Calculated properties

Compound, Symmetry, Case, Method, Result
cinnabar (HgS), P3221, "temperature: 600, bands: hse06, doping: 20", "Boltzmann transport with scattering in proportion to the density of states (r²SCAN's bands fitted to HSE06's, with spin-orbit coupling)", Seebeck coefficient α with DOS-proportional scattering at an n-type carrier density of 10²⁰ cm⁻³ and 600 K -82 uV/K; Seebeck coefficient α at 600 K for 10²⁰ cm⁻³ hole doping with relaxation time τ ∝ 1/DOS 268 uV/K
PbSb2O6-type SrSb2O6, P-31m, -, DFT-HSE06, "κ_L along the highest-κ_L direction (BTE, HSE06, 300 K) 13.61 W/(m K)"